First-principles data

Task: estimate the revTPSS result for B5P2As2Sb in R3m.
Answer: E_f 0.01 eV per atom

Q: What does r²SCAN give for rhombohedral InFeNAs in R3m, No. 160 (remark: doubtful)?
A: The E_f is 0.27 eV per atom.